DFT results

DFT (r2SCAN) gives FePt2 (I4/mmm, No. 139) a maximum local magnetic moment of 3.34 μ_B, a magnetisation μ0M of 1.05 T, an absolute DOS spin polarization at EF of 41 % and an energy gain of the FM state over the most stable alternative spin configuration of 14 meV per magnetic atom.